DFT results

When the reaction MoCl5 → MoCl4* + Cl* at a full inhibitor layer of butylphosphonic acid (bound by BuPO3H2 → PC4H10O3* + ½ H2; 5.4 per nm²) on clean (0001) surface of cobalt (cell footprint 1.47 nm², gas pressure set to 10 Pa) is calculated with transition-state theory on optB88-vdW//r2SCAN+rVV10 (remark: not checked against measurements; a surface atom is drawn up, over an unknown barrier; an upper limit; from a constrained structure, not a true saddle; the adsorbed precursor is ionized, so this holds only at about one per cell; the true top may be higher; with estimated vibrations), the kB T² d ln k/dT for the reaction from the adsorbed state at 400 °C is 4.39 eV and the log10 of the first-order rate constant for reaction of the adsorbed species, in s⁻¹, at 400 °C is -20.7.

When the reaction O-H* + HfCl4 → O-HfCl3* + HCl at a full inhibitor layer of 3-hexyne (bound by hexyne + H* → C6H11*; 3.1 per nm²), less one molecule per cell, on TiN(111) + 1 ML O (next-layer N sites) + 1/3 ML H (on O) (cell footprint 1.62 nm², gas pressure set to 10 Pa) is calculated with transition-state theory on rev-vdW-DF2//r2SCAN+rVV10 (remark: not checked against measurements; the top may be a constrained point on the way into the layer; with estimated vibrations), the kB T² d ln k/dT for the reaction from the adsorbed state at 250 °C is 0.56 eV, the log10 of the first-order rate constant for reaction of the adsorbed species, in s⁻¹, at 250 °C is 5.5, the log10 of the rate constant of the reverse reaction in s⁻¹ at 250 °C is 3.9 and the log10 of the reactive sticking probability at 250 °C is -7.7.